Computed values

crystal & functional & reaction energy of the hop [eV] \\
\hline
Si migration along the Si⁰-Si²⁺-O path at a thick Si(001)/SiO$_2$ interface under -3.0% strain (model A, entry 18, Si-Si bond length 2.41 Å, Si-O-Si bond angle 135°) & HSE06 (CP2K, on relaxed structures, arrangements: 3) & 0.250 \\
As hopping along Si³⁺-O-Si⁴⁺ in amorphous SiO2 with an oxygen vacancy (across 4: Si-O-Si 119°) with charge +1 & HSE06 (VASP, on relaxed structures, force limit: 0.06, mesh: 1, relaxer: hse06) & 0.440 \\